1. TaMoO5 in C2/c, monoclinic: r2SCAN+U density 6.98 g/cm³, energy above competing phases 58 meV/atom
2. V2Bi in I4/mmm, tetragonal: r2SCAN volume 20.7 Å³/atom
3. Y2Mg2Ni in I4/mmm, tetragonal: LDA density 4.33 g/cm³, states at Fermi level 0.48 per eV per atom
4. La3SiTe2 in I4/mmm, tetragonal: r2SCAN+rVV10 magnetic moment 0.00 μB/atom
5. TiVMoN3 in R3, rhombohedral: r2SCAN formation energy -1.27 eV/atom
6. MgPd4 in P213: RPBE (remark: +0.70 eV on another face) adsorption energy of O by RPBE 0.96 eV
7. Na2GeSiS4 in Pmn21, orthorhombic: HSE06 formation energy -0.86 eV/atom
8. Ni2GeP in Pbca, orthorhombic: r2SCAN density 7.08 g/cm³, energy above competing phases 28 meV/atom, cohesive energy 4.49 eV/atom, states at Fermi level 0.47 per eV per atom
9. AgBi15O8F32(100) slab in P1, triclinic: r2SCAN+rVV10 surface energy 0.47 J/m2
10. Li2IrO3 in P21/m, (001) surface: PET-MAD, on structures that it relaxed and DFT didn't (remark: on (001), O next to Li, H to Li and O) barrier to splitting adsorbed H2O by a learned potential, which relaxed the structures 0.18 eV, transition-state energy for splitting H2O by a learned potential, which relaxed the structures -0.76 eV
11. CsYTe4 in P4/nmm, tetragonal: r2SCAN+rVV10 formation energy -1.06 eV/atom
12. Ga7GeTcSi7O28 in P1, triclinic: r2SCAN volume 11.2 Å³/atom
13. PbAl2Si2O8 in P-3, trigonal: r2SCAN magnetic moment 0.00 μB/atom
14. BaCa(O2)2 in P21/c: HSE06 calculated least direct gap 3.87 eV, calculated band gap with spin-orbit coupling 3.87 eV
15. Cu15RhB16Se16S16 in P1, triclinic: r2SCANh density 5.03 g/cm³
16. Rb2CuP in Cmcm, orthorhombic: r2SCAN+rVV10 shear modulus 9 GPa, Young's modulus 25 GPa
17. Pd4Pt4Sn in I4/mmm: r2SCAN bulk modulus 215 GPa
18. SnGeO4 in P2/c: r2SCAN volume 10.5 Å³/atom
19. CoNiSi2 in P21, monoclinic: PBEsol volume 10.8 Å³/atom
20. Be3Ge2SiAs6 in Pna21, orthorhombic: r2SCAN+rVV10 formation energy -0.25 eV/atom
21. IrSi2 in P4/mbm, tetragonal: r2SCAN bulk modulus 205 GPa
22. Pt3InN in Pm-3m, (210) surface: r2SCAN (remark: perhaps lowered by a distortion) surface energy 0.26 J/m2
23. Ge3B7As3N7 in P-3, trigonal: r2SCAN formation energy -0.97 eV/atom
24. PdPtSi2(011) slab in P21/m, monoclinic, sites: 2: the study of adsorption in the RPA (on RPBE's orbitals and structures) energy of CO on one atom less that at its best other site, in the RPA -0.23 eV